First-principles data

Ca2MgS2Te (C2/c, no. 15)
functional: DFT-HSE06
remark: doubtful: the cell and its end members may not have kept one structure
energy of mixing from Ca2MgS3 and Ca2MgTe3 in the Immm structure: 56.09 meV/atom